{"formula": "YAlIn2N4", "sg": "P-42m", "xc": "PET-OMat-S (machine-learned potential)", "G_VRH [GPa]": 50.28, "Young's modulus (Voigt–Reuss–Hill average) [GPa]": 133.4, "C11 [GPa]": 178.3, "C12 [GPa]": 109.1, "C13 [GPa]": 104.3, "C33 [GPa]": 166.4}
{"formula": "orthorhombic ZrPdIn intermetallic", "sg": "Cmcm, #63", "xc": "MACE-MPA-0 (machine-learned potential)", "G_VRH [GPa]": 31.18, "Young's modulus (Voigt–Reuss–Hill average) [GPa]": 84.41, "VRH Poisson's ratio": 0.354, "longitudinal wave velocity of the polycrystalline aggregate [km/s]": 3.960, "transverse sound velocity vt of the polycrystalline aggregate [km/s]": 1.884, "ΘD (elastic) [K]": 233.7}
{"formula": "HfZrGe2O8", "sg": "I-4m2", "xc": "PET-MAD-S 1.6 (machine-learned potential)", "G_VRH [GPa]": 92.87, "Young's modulus (Voigt–Reuss–Hill average) [GPa]": 243.4, "C11 [GPa]": 376.8, "C12 [GPa]": 81.36, "C13 [GPa]": 143.8, "C33 [GPa]": 460.7}
{"formula": "CoPdNi2", "sg": "R3m", "xc": "PET-OMat-S (machine-learned potential)", "G_VRH [GPa]": 80.25, "Young's modulus (Voigt–Reuss–Hill average) [GPa]": 210.8, "C11 [GPa]": 312.3, "C12 [GPa]": 142.0, "C13 [GPa]": 113.0, "C33 [GPa]": 334.1}
{"formula": "orthorhombic Mo2IrNi intermetallic", "sg": "Cmmm, #65", "xc": "MACE-MPA-0 (machine-learned potential)", "G_VRH [GPa]": 125.9, "Young's modulus (Voigt–Reuss–Hill average) [GPa]": 330.1, "VRH Poisson's ratio": 0.311, "longitudinal wave velocity of the polycrystalline aggregate [km/s]": 5.938, "transverse sound velocity vt of the polycrystalline aggregate [km/s]": 3.111, "ΘD (elastic) [K]": 428.6}
{"formula": "CdHg2ZnTe3S", "sg": "Pm", "xc": "Stillinger-Weber (force field)", "G_VRH [GPa]": 16.82, "Young's modulus (Voigt–Reuss–Hill average) [GPa]": 45.37, "max. Γ phonon freq. (computed cell) [cm⁻¹]": 382.9, "CdHg2ZnTe4–CdHg2ZnS4 mixing energy (Amm2 endmembers as reference) [meV atom⁻¹]": 25.63, "VRH Poisson's ratio": 0.348, "longitudinal wave velocity of the polycrystalline aggregate [km/s]": 3.235}
{"formula": "rhombohedral Li4BaP2 (lithium barium phosphide)", "sg": "R-3m, #166", "xc": "SevenNet-0+D3(BJ) (machine-learned potential)", "G_VRH [GPa]": 19.61, "Young's modulus (Voigt–Reuss–Hill average) [GPa]": 49.92, "C11 [GPa]": 83.35, "C12 [GPa]": 26.56, "C13 [GPa]": 10.83, "C33 [GPa]": 70.47}
{"formula": "Sr5Se2S2Te", "sg": "Cm", "xc": "PET-MAD-S 1.6 (machine-learned potential)", "G_VRH [GPa]": 29.30, "Young's modulus (Voigt–Reuss–Hill average) [GPa]": 72.18, "max. Γ phonon freq. (computed cell) [cm⁻¹]": 217.1, "Sr5Se4Te–Sr5S4Te mixing energy (I4/m endmembers as reference) [meV atom⁻¹]": 4.782, "VRH Poisson's ratio": 0.232, "longitudinal wave velocity of the polycrystalline aggregate [km/s]": 4.444}
{"formula": "orthorhombic CaRuO3 (calcium ruthenium trioxide)", "sg": "Cmcm, #63", "xc": "PET-OMAD-S (machine-learned potential)", "G_VRH [GPa]": 79.39, "Young's modulus (Voigt–Reuss–Hill average) [GPa]": 206.0, "max. Γ phonon freq. (computed cell) [cm⁻¹]": 663.7, "VRH Poisson's ratio": 0.298, "longitudinal wave velocity of the polycrystalline aggregate [km/s]": 6.918, "transverse sound velocity vt of the polycrystalline aggregate [km/s]": 3.713}
{"formula": "tetragonal BeZn2CdSe4 (beryllium zinc cadmium selenide)", "sg": "P-42m, #111", "xc": "PET-OMAD-S+D3(BJ) (machine-learned potential)", "G_VRH [GPa]": 27.28, "Young's modulus (Voigt–Reuss–Hill average) [GPa]": 72.09, "max. Γ phonon freq. (computed cell) [cm⁻¹]": 476.0, "BeZn3Se4–BeCd3Se4 mixing energy (P-43m endmembers as reference) [meV atom⁻¹]": 13.24, "VRH Poisson's ratio": 0.321, "longitudinal wave velocity of the polycrystalline aggregate [km/s]": 4.346}
{"formula": "Ga3AlP2As2", "sg": "Cmm2", "xc": "PBEsol", "G_VRH [GPa]": 46.32, "Young's modulus (Voigt–Reuss–Hill average) [GPa]": 115.8, "VRH Poisson's ratio": 0.250, "theoretical Vickers hardness (Hv, empirical model) [GPa]": 6.995, "longitudinal wave velocity of the polycrystalline aggregate [km/s]": 5.662}
{"formula": "hexagonal Ni2GaZn intermetallic", "sg": "P6_3/mmc, #194", "xc": "MACE-MPA-0 (machine-learned potential)", "G_VRH [GPa]": 45.41, "Young's modulus (Voigt–Reuss–Hill average) [GPa]": 121.4, "C11 [GPa]": 211.9, "C12 [GPa]": 109.4, "C13 [GPa]": 66.65, "C33 [GPa]": 209.3}
{"formula": "cubic LiTiRhSn intermetallic", "sg": "F-43m, #216", "xc": "LDA", "G_VRH [GPa]": 70.31, "Young's modulus (Voigt–Reuss–Hill average) [GPa]": 182.8, "C11 [GPa]": 211.7, "C12 [GPa]": 123.0, "C44 [GPa]": 95.79}
{"formula": "tetragonal Ni5SiAs", "sg": "P4/mmm, #123", "xc": "PET-OMat-S (machine-learned potential)", "G_VRH [GPa]": 73.95, "Young's modulus (Voigt–Reuss–Hill average) [GPa]": 195.4, "C11 [GPa]": 256.2, "C12 [GPa]": 126.7, "C13 [GPa]": 158.7, "C33 [GPa]": 239.2}
{"formula": "monoclinic Ca4PBr5", "sg": "C2/m, #12", "xc": "PBEsol", "G_VRH [GPa]": 13.43, "Young's modulus (Voigt–Reuss–Hill average) [GPa]": 33.48, "VRH Poisson's ratio": 0.247, "longitudinal wave velocity of the polycrystalline aggregate [km/s]": 3.476, "transverse sound velocity vt of the polycrystalline aggregate [km/s]": 2.016}
{"formula": "tetragonal IrNi2InB (iridium nickel indium boride)", "sg": "P4/mmm, #123", "xc": "PET-OMat-S (machine-learned potential)", "G_VRH [GPa]": 58.59, "Young's modulus (Voigt–Reuss–Hill average) [GPa]": 159.2, "C11 [GPa]": 298.9, "C12 [GPa]": 130.5, "C13 [GPa]": 104.7, "C33 [GPa]": 420.2}
{"formula": "tetragonal Hg2GeTe4", "sg": "I-4, #82", "xc": "MACE-MPA-0+D3(BJ) (machine-learned potential)", "G_VRH [GPa]": 13.04, "Young's modulus (Voigt–Reuss–Hill average) [GPa]": 33.87, "C11 [GPa]": 39.79, "C12 [GPa]": 26.25, "C13 [GPa]": 22.21, "C33 [GPa]": 34.07}
{"formula": "triclinic CsSeO4", "sg": "P-1, #2", "xc": "PBEsol", "G_VRH [GPa]": 5.65, "Young's modulus (Voigt–Reuss–Hill average) [GPa]": 14.30, "VRH Poisson's ratio": 0.264, "longitudinal wave velocity of the polycrystalline aggregate [km/s]": 2.167, "transverse sound velocity vt of the polycrystalline aggregate [km/s]": 1.226}
{"formula": "monoclinic CdHgZn2Te3Se", "sg": "Cm, #8", "xc": "Stillinger-Weber (force field)", "G_VRH [GPa]": 21.00, "Young's modulus (Voigt–Reuss–Hill average) [GPa]": 55.45, "max. Γ phonon freq. (computed cell) [cm⁻¹]": 283.6, "CdHgZn2Te4–CdHgZn2Se4 mixing energy (Cm endmembers as reference) [meV atom⁻¹]": 6.125, "VRH Poisson's ratio": 0.320, "longitudinal wave velocity of the polycrystalline aggregate [km/s]": 3.534}
{"formula": "hexagonal Hg3STe2", "sg": "P6_3mc, #186", "xc": "Stillinger-Weber (force field)", "G_VRH [GPa]": 16.11, "Young's modulus (Voigt–Reuss–Hill average) [GPa]": 43.53, "C11 [GPa]": 70.85, "C12 [GPa]": 39.45, "C13 [GPa]": 35.50, "C33 [GPa]": 76.09}
{"formula": "hexagonal LiZr3 intermetallic", "sg": "P6_3/mmc, #194", "xc": "PBEsol", "G_VRH [GPa]": 25.60, "Young's modulus (Voigt–Reuss–Hill average) [GPa]": 68.91, "C11 [GPa]": 107.6, "C12 [GPa]": 57.81, "C13 [GPa]": 57.58, "C33 [GPa]": 109.7}
{"formula": "Ba2CuZnAl2", "sg": "P-6m2", "xc": "PET-OMAD-S (machine-learned potential)", "G_VRH [GPa]": 11.77, "Young's modulus (Voigt–Reuss–Hill average) [GPa]": 31.99, "C11 [GPa]": 57.80, "C12 [GPa]": 41.59, "C13 [GPa]": 24.89, "C33 [GPa]": 49.29}
{"formula": "TiIrRhAl6", "sg": "P4mm", "xc": "PET-OMat-S (machine-learned potential)", "G_VRH [GPa]": 50.03, "Young's modulus (Voigt–Reuss–Hill average) [GPa]": 129.5, "C11 [GPa]": 202.7, "C12 [GPa]": 20.23, "C13 [GPa]": 85.45, "C33 [GPa]": 160.5}
{"formula": "tetragonal HfTi2Al4 intermetallic", "sg": "I4/mmm, #139", "xc": "PET-MAD-S 1.6 (machine-learned potential)", "G_VRH [GPa]": 71.92, "Young's modulus (Voigt–Reuss–Hill average) [GPa]": 176.4, "C11 [GPa]": 203.4, "C12 [GPa]": 89.89, "C13 [GPa]": 63.00, "C33 [GPa]": 148.3}